DFT-HSE06 gives the (100) surface of BaLaBi (I4/mmm) (7.4 Å film) a work function of 2.55 eV.
DFT-r2SCAN predicts that a (110) slab of Ti₄AgZn (approximately 8 Å thick, with Li on the outermost Ag sites) (remark: doubtful: the cells may be in different spin or electronic states, so their differences needn't come from the stated change) has a work function of 3.86 eV.
HSE12s predicts that the (0 0 1) surface of tetragonal ordered Ta₀.₈Nb₀.₂C (No. 87) (d_slab = 6.7 Å) has a work function of 3.52 eV.
DFT-r2SCAN gives neutral Va_Mn in a sheet of TaMnTe₂ (32-site supercell) (remark: doubtful) a work function of 4.49 eV.
rev-vdW-DF2 gives the (112̄0) surface of hexagonal ordered ZnW₀.₅Mo₀.₅N₂ (No. 187) (d_slab = 4.3 Å) a work function of 4.41 eV.
MS-PBEl gives a 2D sheet of trigonal SiTe (No. 164) (2 layers thick) a work function of 3.65 eV.
BEEF-vdW gives the (0 1 0) surface of monoclinic NbMo₅ (No. 12) (d_slab = 6.7 Å) a work function of 4.82 eV.
DFT-HSE06 predicts that the (1 0 0) surface of tetragonal Ir₃Zn (No. 139) (d_slab = 9.6 Å) has a work function of 5.36 eV.
DFT-r2SCAN gives the (1 0 0) surface of orthorhombic LaFeSi₂ (No. 63) (d_slab = 10.3 Å) a work function of 3.63 eV.
DFT-HSE06 gives the (101̄0) surface of hexagonal SnAs (No. 194) (d_slab = 6.9 Å) a work function of 4.83 eV.
TM predicts that the (100) surface of SrMgPtGa2 (Imm2) (8.7 Å film) has a work function of 3.63 eV.
DFT-HSE06 predicts that the (0 1 0) surface of orthorhombic YPtAg (No. 63) (d_slab = 19.0 Å) has a work function of 2.62 eV.
HSE12s gives the (0 0 1) surface of orthorhombic TaVSi (No. 62) (d_slab = 15.7 Å) a work function of 4.25 eV.
DFT-PBEsol predicts that the (101̄0) surface of hexagonal Ti₆AuAs₂ (No. 189) (d_slab = 18.2 Å) has a work function of 4.04 eV.
DFT-PBEsol gives the (0001) surface of rhombohedral CaPd₃Au₂ (No. 166) (d_slab = 21.0 Å) a work function of 3.77 eV.
vdW-DF2 gives a (110) film of CeC2 (about 10 Å thick, with La for the outermost Ce) a work function of 2.80 eV.
DFT-r2SCAN predicts that the (1 1 0) surface of cubic ScZrRu₂ (No. 225) (d_slab = 9.0 Å) has a work function of 4.12 eV.
DFT-PBEsol gives the (0 1 0) surface of monoclinic La₂WMoC₃ (No. 8) (d_slab = 3.4 Å) a work function of 2.24 eV.
DFT-HSE06 predicts that the (112̄0) surface of hexagonal ordered ScSe₀.₅S₀.₅ (No. 194) (d_slab = 3.7 Å) has a work function of 3.70 eV.
r²SCAN+SOC predicts that the (112̄0) surface of hexagonal Sc₄C₂SbTe (No. 187) (d_slab = 3.4 Å) has a work function of 3.16 eV.
DFT-PBEsol predicts that a (110) film of Y4AgAl3 (about 10 Å thick, with Ga for the outermost Al) has a work function of 3.37 eV.
DFT-r2SCAN gives a (110) slab of YAuCuIn (approximately 10 Å thick, with Ag on the outermost Au sites) a work function of 3.87 eV.
rev-vdW-DF2 gives the (1 1 0) surface of monoclinic Au₈Ga₂Sb (No. 12) (d_slab = 11.2 Å) (remark: doubtful: the cells may differ in a second way, such as a distortion that only some of them made, so their differences needn't come from the stated change) a work function of 4.89 eV.
DFT-r2SCAN predicts that the (1 0 0) surface of monoclinic CoPdNi (No. 12) (d_slab = 5.3 Å) has a work function of 4.62 eV.